Calculated properties

| Formula | Symmetry | Case | Theory | Remark | Result |
|---|---|---|---|---|---|
| B2 TiRu | Pm-3m | - | PET-OMat-S (machine-learned potential) | - | polycrystalline P-wave velocity 6.440 km/s; v_t (polycrystal) 3.580 km/s; Debye temperature Θ_D from the average sound velocity 485.4 K |
| CoTi | Pm-3m | - | PBEsol | - | net spin moment 0.40 Bohr magnetons per atom |
| AuInI4 | R-3m | - | r²SCAN | doubtful: it includes the strain energy of another functional's geometry | formation energy from the elements -0.36 eV per atom |
| ordered W0.5Mo0.5O3 | P4/n | [100] axis strained uniaxially by -1.5% | vdW-DF-cx | - | computed min. direct gap 0.776 eV |